Simulation summary

With LDA, we obtain for tetragonal AlFeLa$_{2}$O$_{6}$ (I4/m) a density of states within about 0.2 eV of the Fermi level of 0.317 states/eV per atom, a spin polarisation near the Fermi level of -9.57 % and a largest spin moment on one atom of 3.666 μB. With PW91, we obtain for PtFe3 (P4/mmm) (on the lattice of MnFe3) a density of states within about 0.2 eV of the Fermi level of 1.258 states/eV per atom, a mean Fermi velocity of 2.564 10⁵ m/s, a spin polarisation near the Fermi level of -14.64 % and a largest spin moment on one atom of 2.121 μB. In experiments on unstrained PtFe3 (Cu3Au type, Pm-3m), the ordered moment is 2.7 μB (for Fe, 4.2 K, atomically ordered).